Q: What does PBEsol give for Cd2Mg3Te6Zn [P1]?
A: The lowest optical phonon at the zone centre (negative if imaginary) is 32.31 cm⁻¹, the mean electronic relative permittivity is 7.015 and the long-wavelength refractive index (mean over directions) is 2.649.

Q: What does r2SCAN give for Hf3TiIn [Imm2] (+3% uniaxial strain along [100])?
A: The lowest optical phonon at the zone centre (negative if imaginary) is 51.72 cm⁻¹.